niobium(110) on top of sodium fluoride (100), coincidence cell 2 by r2SCAN+rVV10 → shortest distance across 2.16 Å, interface dipole 2.09 eV
tetragonal lead titanate (100) on top of cubic carbon(100) by r2SCAN+rVV10 → shortest distance across 1.41 Å
TmAu(111) on top of BaMg$_{2}$Sb$_{2}$(0001), coincidence cell 2 by r2SCAN+rVV10 → shortest distance across 3.01 Å, interface dipole 0.181 eV
Ti$_{6}$O(10$\bar{1}$0) on top of zinc tungstate (010) by r2SCAN+rVV10 → shortest distance across 1.91 Å, interface dipole -0.938 eV